DFT results

Al$_{3}$CuCo in P3m1; EAM (force field); elastic stiffness coefficient c$_{44}$: 21.26 GPa; isotropic Poisson ratio (VRH): 0.417; polycrystalline P-wave velocity: 5.077 km/s; shear sound speed (polycrystalline): 1.913 km/s; θ$_{D}$ from the mean sound velocity: 257.9 K
MgHgS2 in P-4m2; PET-OMat-S (machine-learned potential); elastic stiffness coefficient c$_{44}$: 25.72 GPa; isotropic Poisson ratio (VRH): 0.349; polycrystalline P-wave velocity: 3.963 km/s; shear sound speed (polycrystalline): 1.908 km/s; θ$_{D}$ from the mean sound velocity: 218.7 K